Task: estimate the r2SCAN result for AlGa12Zn6 (R-3).
Answer: absorption of a small sphere in water (400 to 700 nm) 6.0 μm²/μm³ and absorption of a small sphere in water (700 to 1350 nm) 1.3 μm²/μm³

Q: What does r2SCAN give for SnZn2Sc2 (P4/mbm)?
A: The absorption of a small sphere in water (400 to 700 nm) is 15 μm²/μm³ and the absorption of a small sphere in water (700 to 1350 nm) is 5.2 μm²/μm³.

Q: What does r2SCAN give for Zn5Pt5Y2 (Pmmm)?
A: The absorption of a small sphere in water (400 to 700 nm) is 25 μm²/μm³ and the absorption of a small sphere in water (700 to 1350 nm) is 4.6 μm²/μm³.

Q: What does r2SCAN give for Ta4GaC2P (P-6m2)?
A: The absorption of a small sphere in water (400 to 700 nm) is 12 μm²/μm³ and the absorption of a small sphere in water (700 to 1350 nm) is 5.9 μm²/μm³.

Task: estimate the r2SCAN result for Heusler AlMnIr2 (Fm-3m).
Answer: absorption of a small sphere in water (400 to 700 nm) 11 μm²/μm³ and absorption of a small sphere in water (700 to 1350 nm) 5.8 μm²/μm³

Q: What does r2SCAN give for MoZnAl2 (I4/mmm)?
A: The absorption of a small sphere in water (400 to 700 nm) is 5.4 μm²/μm³ and the absorption of a small sphere in water (700 to 1350 nm) is 2.0 μm²/μm³.

Q: What does r2SCAN give for CdNi4Er (F-43m)?
A: The absorption of a small sphere in water (400 to 700 nm) is 22 μm²/μm³ and the absorption of a small sphere in water (700 to 1350 nm) is 4.0 μm²/μm³.

Q: What does r2SCAN give for Ti4MgS8 (C2/m)?
A: The absorption of a small sphere in water (400 to 700 nm) is 15 μm²/μm³ and the absorption of a small sphere in water (700 to 1350 nm) is 5.1 μm²/μm³.

Q: What does r2SCAN give for Pt5Ti4Sc (P4/mmm)?
A: The absorption of a small sphere in water (400 to 700 nm) is 16 μm²/μm³ and the absorption of a small sphere in water (700 to 1350 nm) is 4.8 μm²/μm³.

Task: estimate the r2SCAN result for Pt4Ir2W (C2/m).
Answer: absorption of a small sphere in water (400 to 700 nm) 8.1 μm²/μm³ and absorption of a small sphere in water (700 to 1350 nm) 2.7 μm²/μm³

Q: What does r2SCAN+rVV10 give for Bi2In3La (C2/c)?
A: The absorption of a small sphere in water (400 to 700 nm) is 12 μm²/μm³ and the absorption of a small sphere in water (700 to 1350 nm) is 3.0 μm²/μm³.

Task: estimate the r2SCAN result for PdAu6Al (Amm2).
Answer: absorption of a small sphere in water (400 to 700 nm) 24 μm²/μm³ and absorption of a small sphere in water (700 to 1350 nm) 2.9 μm²/μm³

Q: What does r2SCAN give for RhLa2Ca (R-3m)?
A: The absorption of a small sphere in water (400 to 700 nm) is 24 μm²/μm³ and the absorption of a small sphere in water (700 to 1350 nm) is 8.0 μm²/μm³.

Task: estimate the r2SCAN result for RhAsO4 (Cmmm).
Answer: absorption of a small sphere in water (400 to 700 nm) 5.1 μm²/μm³ and absorption of a small sphere in water (700 to 1350 nm) 0.60 μm²/μm³

Task: estimate the r2SCAN result for Ga2TiSc (P4/mmm).
Answer: absorption of a small sphere in water (400 to 700 nm) 14 μm²/μm³ and absorption of a small sphere in water (700 to 1350 nm) 6.6 μm²/μm³

Task: estimate the r2SCAN result for YPd6Al (P4/mmm).
Answer: absorption of a small sphere in water (400 to 700 nm) 13 μm²/μm³ and absorption of a small sphere in water (700 to 1350 nm) 5.0 μm²/μm³

Q: What does r2SCAN give for YZrIr2Ga4 (Amm2)?
A: The absorption of a small sphere in water (400 to 700 nm) is 16 μm²/μm³ and the absorption of a small sphere in water (700 to 1350 nm) is 5.5 μm²/μm³.

Task: estimate the r2SCAN result for NiIr (P4/mmm).
Answer: absorption of a small sphere in water (400 to 700 nm) 8.8 μm²/μm³ and absorption of a small sphere in water (700 to 1350 nm) 1.7 μm²/μm³

Q: What does r2SCAN give for PaCe4O10 (I4/mmm)?
A: The absorption of a small sphere in water (400 to 700 nm) is 1.8 μm²/μm³ and the absorption of a small sphere in water (700 to 1350 nm) is 0.46 μm²/μm³.

Q: What does r2SCAN give for GaScY (P-62m)?
A: The absorption of a small sphere in water (400 to 700 nm) is 21 μm²/μm³ and the absorption of a small sphere in water (700 to 1350 nm) is 5.4 μm²/μm³.

Task: estimate the r2SCAN result for Ga2Ru3Pa (P-3m1).
Answer: absorption of a small sphere in water (400 to 700 nm) 9.0 μm²/μm³ and absorption of a small sphere in water (700 to 1350 nm) 3.8 μm²/μm³

Task: estimate the r2SCAN result for AlGaIr2Ca2 (Ibam).
Answer: absorption of a small sphere in water (400 to 700 nm) 17 μm²/μm³ and absorption of a small sphere in water (700 to 1350 nm) 4.3 μm²/μm³

Task: estimate the r2SCAN result for InYBa (P4/nmm).
Answer: absorption of a small sphere in water (400 to 700 nm) 20 μm²/μm³ and absorption of a small sphere in water (700 to 1350 nm) 5.6 μm²/μm³

Q: What does r2SCAN give for SnPt2SrSi (P4/nmm)?
A: The absorption of a small sphere in water (400 to 700 nm) is 28 μm²/μm³ and the absorption of a small sphere in water (700 to 1350 nm) is 5.3 μm²/μm³.